Crystal, System, Functional, Remark, Binding energy before reaction (negative if bound) [eV], "Reaction energy ΔE, separated reactants → separated products [eV]", "Reaction energy from separated reactants to adsorbed products, before desorption [eV]", Energy required to desorb the gaseous product [eV]
α-cristobalite SiO2(101) surface with a single-silanol density of 4.9 nm⁻², "reaction O-H* + CrO2Cl2 → O-CrO2Cl* + HCl (first ligand exchange), surface cell area 1.63 nm²", rev-vdW-DF2//r2SCAN+rVV10, not checked against measurements, -0.36, 0.02, -0.15, 0.17